DFT results

Formula  Symmetry  System  Theory  Elastic strain energy [meV/atom]  Average of the two in-plane principal stresses (tension taken as positive) [GPa]
alpha-quartz SiO2  P3121  +2% biaxial strain in the (0001) plane, other dimensions held  DFT-PBE  2.003  1.457